First-principles data

HSE06, as a correction to r²SCAN predicts that an O6 Pb2 Sb1 Sc1(0 1 0) slab in Imm2 (remark: about 0.3 eV more on a face of like energy; the crystal distorts in a learned potential) has an EA (HSE06) of 2.02 eV and an ionisation energy (IE) of the most stable crystal face calculated with HSE06 of 6.01 eV.

HSE06, as a correction to r²SCAN predicts that a xenotime YPO₄(1 0 0) slab in I4₁/amd has an EA (HSE06) of 0.96 eV and an ionization potential from the HSE06 hybrid functional of 8.80 eV.

HSE06, as a correction to r²SCAN+U predicts that an As1 Ni1 O3(2 1̄ 2) slab in P1 (remark: from the mean of two faces 1.0 eV apart) has an EA (HSE06) of 3.39 eV and an ionization potential from the HSE06 hybrid functional of 7.56 eV.

HSE06, as a correction to r²SCAN predicts that the (010) surface of TmCuMo2O8 in P2/c (remark: about 1.3 eV more on a face of like energy; 4f levels left out) has an EA (HSE06) of 4.27 eV and an ionisation energy (IE) of the most stable crystal face calculated with HSE06 of 6.21 eV.

HSE06, as a correction to r²SCAN gives the (011) surface of Ti2ON2 in P1 (remark: about 0.9 eV less on a face of like energy; a learned potential puts a cut that couldn't be used 0.44 J/m² lower) an EA (HSE06) of 4.46 eV and an ionisation energy (IE) of the most stable crystal face calculated with HSE06 of 6.59 eV.

HSE06, as a correction to r²SCAN predicts that a B3 Ca4 O10 Tb1(0 1 0) slab in Cm (remark: from the mean of two faces 0.7 eV apart; a learned potential puts a cut that couldn't be used 0.31 J/m² lower; 4f levels left out) has an EA (HSE06) of 0.71 eV and an ionization potential from the HSE06 hybrid functional of 6.94 eV.

HSE06, as a correction to r²SCAN gives a Bi1 Er1 O6 Sr2(0 0 1) slab in P2₁/c (remark: from the mean of two faces 1.3 eV apart; about 1.3 eV more on a face of like energy; 4f levels left out) an EA (HSE06) of 2.02 eV and an ionisation energy (IE) of the most stable crystal face calculated with HSE06 of 5.99 eV.

HSE06, as a correction to r²SCAN predicts that a double perovskite Sr₂CaTeO₆(0 0 1) slab (remark: from the mean of two faces 1.1 eV apart; about 1.5 eV less on a face of like energy) has an EA (HSE06) of 0.66 eV and an ionisation energy (IE) of the most stable crystal face calculated with HSE06 of 6.13 eV.

HSE06, with the vacuum from r²SCAN predicts that a Br2 Er2 O5 Ra3(0 0 1) slab in I4/mmm (remark: 4f levels left out) has an EA (HSE06) of 1.56 eV and an ionisation energy (IE) of the most stable crystal face calculated with HSE06 of 6.79 eV.

HSE06, as a correction to r²SCAN gives a Cd3 O5 Si1(1 0 1) slab in P4/nmm an EA (HSE06) of 4.41 eV and an ionization potential from the HSE06 hybrid functional of 6.93 eV.

HSE06, as a correction to r²SCAN predicts that a Li3 Lu1 O3(0001) slab in R3̄ has an EA (HSE06) of -1.37 eV and an ionisation energy (IE) of the most stable crystal face calculated with HSE06 of 4.92 eV.

HSE06, as a correction to r²SCAN predicts that the (21-34) surface of Gd3YO6 in R-3 (remark: about 0.3 eV less on a face of like energy) has an EA (HSE06) of 0.32 eV and an ionization potential from the HSE06 hybrid functional of 5.83 eV.

HSE06, as a correction to r²SCAN gives a Ba1 O6 Ta2(0001) slab in P3̄1m (remark: edges about 2.6 eV deeper on a face of like energy) an EA (HSE06) of -0.58 eV and an ionization potential from the HSE06 hybrid functional of 5.38 eV.

HSE06, as a correction to r²SCAN predicts that a Ca1 Mo4 O16 Sm2(0 0 1) slab in C2/c (remark: the crystal distorts in a learned potential; 4f levels left out) has an EA (HSE06) of 3.23 eV and an ionisation energy (IE) of the most stable crystal face calculated with HSE06 of 8.18 eV.

HSE06, as a correction to r²SCAN predicts that an Al1 O6 Sc3(213̄4) slab in R3̄ has an EA (HSE06) of 0.71 eV and an ionisation energy (IE) of the most stable crystal face calculated with HSE06 of 7.02 eV.

HSE06, as a correction to r²SCAN predicts that a Ca2 O4 Zr1(1 1 1) slab in Pbam has an EA (HSE06) of 0.49 eV and an ionization potential from the HSE06 hybrid functional of 6.01 eV.